First-principles data

formula & symmetry & functional & result \\
\hline
LaRh3Ga2 & P6/mmm, No. 191 & DFT-PBEsol & ΔEf -0.8 eV atom⁻¹ \\
Sr2OsN3 & Imm2, No. 44 & rev-vdW-DF2 & mass density 7.00 g/cm^3; signed distance to the hull of all other phases (positive above) -16 meV atom⁻¹; total density of states (TDOS) at EF 0.07 per eV per atom \\